{"formula": "Pt₂AgSn", "sg": "Fm-3m, No. 225", "xc": "SCAN", "mean density of states in a window of roughly ±0.2 eV centred on E_F [states/eV per atom]": 0.367, "average electron speed at the Fermi level [10⁵ m/s]": 10.26}